| compound | space group | theory | ΔEf [eV atom⁻¹] |
|---|---|---|---|
| Al₂GaB₆ (aluminum gallium boride) | R3̄m | RPA@r2SCAN | 0.10 |